DD-r2SCANH with spin-orbit coupling gives GaAsCl (space group P-3m1) a DD-r²SCANH E<sub>g</sub>(min. direct) − E<sub>g</sub>(fundamental) of 0.00 eV.
DFT-r2SCAN gives AlNbO<sub>3</sub> (space group P-6m2, #187) a calculated density of 5.47 g/cm^3, an energy above the convex hull of competing phases of 18 meV/atom and a cohesive energy of 6.64 eV atom⁻¹.
DFT-PBEsol gives Zr<sub>6</sub>NiTe<sub>2</sub> (space group P-62m, #189) a ρ(300 K) of 42.7 uOhm cm.
PBEsol, with the gap widened to HSE06's predicts that trimagnesium diborate (Mg<sub>3</sub>(BO<sub>3</sub>)<sub>2</sub>) (space group Pnnm, #58) (carriers: electrons) has a high-frequency dielectric constant with the band gap corrected to the HSE06 value of 2.7 and a static relative permittivity ε<sub>r</sub> with the bandgap opened to match HSE06 of 7.3.
DFT-r2SCAN predicts that Ni2CdIn8 (space group Cmmm) has a fraction of incident solar radiation absorbed by a flat surface of 34 %, a −ε<sub>1</sub>/ε<sub>2</sub> at 633 nm of 0.45, an optical reflectance for 633 nm light of 67 %, a visible light transmittance of a film 10 nm thick of 17 %, a difference in reflectivity between polarization directions at a wavelength of 633 nm of 13 points and a ⟨ε<sub>2</sub>^inter⟩ (λ = 800–2500 nm) of 42.8.
perturbation theory (r2SCAN) predicts that Lu<sub>2</sub>MgSe<sub>4</sub> (space group R-3m, #166) (temperature: 300, bands: hse06, carriers: holes, doping: 19) has an electronic dielectric constant supplied to AMSET of 6.2.
DD-r2SCANH with spin-orbit coupling gives YHSe (space group P63/mmc) a calculated band gap of 2.97 eV.
DFT-r2SCAN predicts that K<sub>2</sub>PtS<sub>2</sub> (space group Immm, #71) has a calculated band gap of 1.49 eV.
r2SCAN+rVV10 gives LaTiTaO<sub>6</sub> (space group Cm, #8) a calculated density of 6.22 g/cm^3, an energy above the convex hull of competing phases of 39 meV/atom and a cohesive energy of 7.33 eV atom⁻¹.
DFT-PBEsol predicts that Zr2Pd (space group I4/mcm) (wavelength: 633, thickness: 10) has a smallest principal value of ħω_p of 3.16 eV, an optical reflectance for 633 nm light of 67 %, a −ε<sub>1</sub>/ε<sub>2</sub> at 633 nm of 0.49, a lightness index L* of 82, an a* value of 4 and a CIELAB b* of 4.
r2SCAN+rVV10 predicts that BaSn<sub>4</sub>Te<sub>5</sub> (space group R-3m, #166) has a calculated density of 6.10 g/cm^3 and a cohesive energy of 3.47 eV atom⁻¹.
DFT-r2SCAN predicts that CuAlSi<sub>2</sub>P<sub>4</sub> (space group I-4, #82) has an atomic volume of 18.5 Å³/atom.
DFT-r2SCAN predicts that Hf<sub>2</sub>SnB<sub>2</sub> (space group P-6m2, #187) has a calculated band gap of 0.00 eV.
DFT-r2SCAN predicts that antiperovskite Ni<sub>3</sub>CdN has a calculated density of 9.03 g/cm^3, an energy above the convex hull of competing phases of -88 meV/atom, a cohesive energy of 4.06 eV atom⁻¹ and a DOS at the Fermi level of 0.50 per eV per atom.
DFT-r2SCAN predicts that Ca<sub>2</sub>NbO<sub>3</sub>N (space group Pca2<sub>1</sub>, #29) has a total magnetic moment per atom of 0.00 Bohr magnetons per atom.
DFT-r2SCAN gives RbMoO<sub>3</sub>F (space group P1, #1) a total magnetic moment per atom of 0.00 Bohr magnetons per atom.
isotropic Eliashberg theory in PBEsol predicts that RaMg (space group Pm-3m, #221) has an isotropic Eliashberg T<sub>c</sub> of 0.0 K.
r2SCAN+U predicts that Li<sub>2</sub>NiF<sub>6</sub> (space group P-31m, #162) has a modulus of elasticity in shear of 42 GPa and an elastic modulus (E) of 104 GPa.
r2SCAN+rVV10 gives RbZrSF3 (space group Pmma) a total magnetic moment per atom of 0.00 Bohr magnetons per atom.
r2SCAN+D4 gives niobium oxydibromide (NbOBr<sub>2</sub>) (space group Imm2, #44) a ΔH<sub>f</sub> of -1.78 eV atom⁻¹.
r2SCAN+rVV10 gives AgBrF<sub>4</sub> (space group C2/m, #12) a calculated E<sub>g</sub>^dir of 2.40 eV.
r2SCAN+rVV10 predicts that Rb2LiVO4 (space group Cmc21) has an orientation-averaged dn/dp of 11.18 10⁻³ per GPa, a maximum acousto-optic figure of merit M<sub>2</sub> for longitudinal waves of 5.04 10⁻¹⁵ s³/kg and a maximum n⁷p²/(ρv) for Brillouin scattering of 123 10⁻⁹ m² s/kg.
DFT-r2SCAN gives PdPt<sub>2</sub>CdGa<sub>2</sub> (space group Cmmm, #65) a ΔH<sub>f</sub> of -0.58 eV atom⁻¹.
DFT-r2SCAN gives Rb<sub>2</sub>CdF<sub>4</sub> (space group I4/mmm, #139) a static dielectric constant κ of 10.6.